Simulation summary

With DFT (r2SCAN), we obtain for Bi substituting for Mo in MoRe3S4Te4 (R3m) (1 in 4) a substitution energy of 3.4 eV.